First-principles data

* columbite-type tin dioxide(100) slab, 7.2 Å thick layer: HSE06@PBE electron affinity 6.62 eV [observed: SnO2 (rutile, P42/mnm): electron affinity = 4.5 eV (approximate, from conduction band minimum versus vacuum)]
* Bi1 Br6 Sb1 (space group R3, no. 146), ultrathin sheet, 2L: PBE0@PBE electron affinity 3.69 eV
* Al3 As2 Sb1(112̄0) slab (space group P3m1, no. 156), 4.1 Å thick layer: HSE06 hybrid DFT electron affinity 3.44 eV
* NaCl-type rubidium hydride(110) slab, 4.2 Å thick layer: TPSS electron affinity 0.71 eV
* ordered Sb₂Se₀.₅Te₂.₅(010) slab (space group C2/m, no. 12), 8.5 Å thick layer: r2SCAN meta-GGA electron affinity 4.08 eV
* perovskite calcium titanate(001) slab (space group Pnma, no. 62), 10.7 Å thick layer: HSE06 hybrid DFT electron affinity 2.86 eV
* BaSrCl4 (space group P4/mmm), (101) surface, 8.2 Å film: DFT (PBEsol) electron affinity 1.88 eV
* Ge1 O3 Ti1 (space group R3̄, no. 148), ultrathin sheet, 2L: rVV10 electron affinity 3.91 eV